First-principles data

According to LDA, a nanosheet of boron monoselenide (two layers, parallel, Se over B) has an ionization potential of 5.6 eV.